Computed values

We ran r²SCAN on NaSrAs (space group F4̄3m) and found that its lattice constant a is 7.198 angstrom, its calculated density is 3.304 g/cc, its average nearest-neighbour interatomic distance is 3.117 angstrom and its mean Sr–neighbor distance (4 nearest neighbors) is 3.117 angstrom.

We ran r²SCAN on CrIr₃ (space group Pm3̄m) and found that its lattice constant a is 3.806 angstrom, its calculated density is 18.93 g/cc, its average nearest-neighbour interatomic distance is 2.691 angstrom, its distance from chromium to the closest atom in its first coordination shell is 2.691 angstrom and its longest Cr bond length in the first coordination shell is 2.691 angstrom. In the lab, it shows a = 3.801 Å (α', ordered Cu3Au type).